Computed values

Q: What does DFT-LDA give for Ga2 Ir1 Ru1 [P4/mmm]?
A: The density of states N(E) averaged over approximately E_F ± 0.2 eV is 0.458 states/eV per atom and the ⟨v_F⟩ is 5.208 10⁵ m/s.

Q: What does SOGGA11 give for Al1 Ni1 P1 [F-43m]?
A: The density of states N(E) averaged over approximately E_F ± 0.2 eV is 0.212 states/eV per atom, the ⟨v_F⟩ is 4.771 10⁵ m/s, the isotropic shear modulus μ (Hill approximation) is 29.77 GPa, the Hill Young's modulus E_H is 82.32 GPa, the elastic stiffness c11 is 135.9 GPa and the elastic stiffness c12 is 107.2 GPa.

Q: What does SCAN give for Mg7 Zn1 [P-6m2] (remark: doubtful: the k-mesh, or the interpolation on it, may be too coarse)?
A: The density of states N(E) averaged over approximately E_F ± 0.2 eV is 0.282 states/eV per atom.

Task: estimate the r2SCAN meta-GGA result for Ca1 Lu1 Rh2 [P4/mmm] (remark: doubtful).
Answer: density of states N(E) averaged over approximately E_F ± 0.2 eV 0.368 states/eV per atom and ⟨v_F⟩ 6.828 10⁵ m/s

Q: What does TPSS give for In1 O4 W1 [Cmmm] (ε_biax = +2% in the (001) plane)?
A: The density of states N(E) averaged over approximately E_F ± 0.2 eV is 0.199 states/eV per atom, the strain energy is 8.187 meV/atom and the average in-plane stress (σ_xx + σ_yy)/2 (tensile > 0) is 5.567 GPa.

Task: estimate the MS-B86bl result for NbPd2Al [P4/mmm].
Answer: density of states N(E) averaged over approximately E_F ± 0.2 eV 0.591 states/eV per atom and ⟨v_F⟩ 4.771 10⁵ m/s

Q: What does DFT (PBEsol) give for MoN [P63/mmc] (+1% uniaxial strain along [0001], other dimensions held)?
A: The density of states N(E) averaged over approximately E_F ± 0.2 eV is 0.380 states/eV per atom, the strain energy is 2.430 meV/atom and the uniaxial stress (+ tensile, − compressive) is 7.910 GPa.

Q: What does DFT (PBEsol) give for In1 Ni2 [Fd-3m]?
A: The density of states N(E) averaged over approximately E_F ± 0.2 eV is 1.277 states/eV per atom, the isotropic shear modulus μ (Hill approximation) is 34.89 GPa, the Hill Young's modulus E_H is 97.49 GPa, the elastic stiffness c11 is 199.1 GPa, the elastic stiffness c12 is 136.8 GPa and the elastic stiffness c44 is 37.64 GPa.

Task: estimate the r²SCAN+rVV10 result for Cu1 Sn1 [P6/mmm].
Answer: density of states N(E) averaged over approximately E_F ± 0.2 eV 0.380 states/eV per atom and total energy with respect to the P63/mmc structure 113.7 meV/atom

Task: estimate the DFT (PBEsol) result for Ag7 Ni1 [Fm-3m].
Answer: density of states N(E) averaged over approximately E_F ± 0.2 eV 0.300 states/eV per atom, isotropic shear modulus μ (Hill approximation) 41.46 GPa, Hill Young's modulus E_H 112.4 GPa, elastic stiffness c11 158.3 GPa, elastic stiffness c12 114.5 GPa and elastic stiffness c44 63.51 GPa

Task: estimate the optB86b-vdW result for Ag3 La2 Pt4 Zn1 [C222] (ε_biax = -2% in the (100) plane).
Answer: density of states N(E) averaged over approximately E_F ± 0.2 eV 0.398 states/eV per atom

Task: estimate the SCAN+rVV10 result for Ga1 N2 Sn1 Zr4 [P-6m2].
Answer: density of states N(E) averaged over approximately E_F ± 0.2 eV 0.434 states/eV per atom

Task: estimate the DFT (PBEsol) result for Ru2 Si1 V1 [P4/mmm].
Answer: density of states N(E) averaged over approximately E_F ± 0.2 eV 0.686 states/eV per atom, ⟨v_F⟩ 3.672 10⁵ m/s, isotropic shear modulus μ (Hill approximation) 131.2 GPa, Hill Young's modulus E_H 340.3 GPa, elastic stiffness c11 452.5 GPa and elastic stiffness c12 179.4 GPa

Q: What does r²SCAN+D3(BJ)-ATM give for Ge1 Mo1 P3 Ta3 [Amm2]?
A: The density of states N(E) averaged over approximately E_F ± 0.2 eV is 0.231 states/eV per atom.

Task: estimate the r2SCAN meta-GGA result for Cu6 Sb1 Y1 [P4/mmm].
Answer: density of states N(E) averaged over approximately E_F ± 0.2 eV 0.448 states/eV per atom

Task: estimate the v2-sregTM result for V2Cu3Zn [P4/mmm].
Answer: density of states N(E) averaged over approximately E_F ± 0.2 eV 0.883 states/eV per atom